{"formula": "Ga3InSb4", "sg": "P-4m2", "case": "neutral native In interstitial, 32-atom cell, from the pure elements", "xc": "DFT (r2SCAN)", "defect formation energy [eV]": 2.00}
{"formula": "NiPd5", "sg": "P-3m1", "case": "(10-10) surface, 7.2 Å film", "xc": "MEAM (force field)", "specific surface energy [J m-2]": 1.62}
{"formula": "Ga2InP3", "sg": "Cmc21", "case": "(110) surface, 7.7 Å film", "xc": "WC", "ionization potential (IP) [eV]": 5.55}
{"formula": "Sn4Ge2PbSi", "sg": "Pm", "xc": "DFT (r2SCAN)", "crystallographic density D_x [g/cc]": 5.798, "mean nearest-neighbour distance [Å]": 2.617, "average distance from Si to its 4 nearest neighbors [Å]": 2.546, "average distance from Pb to its 4 nearest neighbors [Å]": 2.828}
{"formula": "Ca4SrBaF12", "sg": "C2/m", "xc": "PBE+D3(BJ)", "remark": "doubtful", "hole effective mass (harmonic mean over directions) [mₑ]": 2.548}
{"formula": "RhRu", "sg": "C2/m", "case": "(001) surface, 8.2 Å film", "xc": "DFT-PBEsol", "calculated bandgap [eV]": 0.00}
{"formula": "palladium ditelluride (PdTe2)", "sg": "Pa-3", "case": "(001) surface, 13.3 Å film", "xc": "PET-OMat-S (machine-learned potential)", "specific surface energy [J m-2]": 0.22}
{"formula": "SnGeSi", "sg": "P-3m1", "case": "P substitutional on Si, 12.5% P", "xc": "DFT-PBEsol", "N(E) within ~0.4 eV of E_F [states/eV per atom]": 0.155}
{"formula": "WTaS2Se2", "sg": "P3m1", "case": "P substitutional on S (next to 3 W), 25% P", "xc": "optB88-vdW", "N(E) within ~0.4 eV of E_F [states/eV per atom]": 0.256}
{"formula": "Sn3CuO4", "sg": "I4mm", "xc": "DFT (LDA)", "N(E) within ~0.2 eV of E_F [states/eV per atom]": 0.323, "highest spin moment of any atom [Bohr magnetons]": 0.000}
{"formula": "InScN2", "sg": "Pmmn", "xc": "DFT-PBEsol", "hole effective mass (harmonic mean over directions) [mₑ]": 0.569}
{"formula": "Pb3Hg2CdNi6", "sg": "P-6m2", "xc": "DFT (r2SCAN)", "remark": "doubtful: it includes the strain energy of another functional's geometry", "formation energy per atom [eV/atom]": 0.06}
{"formula": "bcc indium", "case": "substitutional Pb dopant, 1 in 32", "xc": "PET-OMat-S (machine-learned potential)", "ΔE_sub [eV]": 0.02}
{"formula": "W3Ti2", "sg": "C2/m", "xc": "PET-OMAD-S (machine-learned potential)", "mean atomic volume [Å^3/atom]": 15.6}
{"formula": "CsCdBr3", "sg": "P63/mmc", "case": "(10-10) surface, 6.6 Å film", "xc": "PET-MAD-S 1.6 (machine-learned potential)", "specific surface energy [J m-2]": 0.12}
{"formula": "GaInSSe", "sg": "R3m", "case": "2D sheet, 3 layers", "xc": "rev-vdW-DF2", "remark": "doubtful", "electron affinity [eV]": 5.14}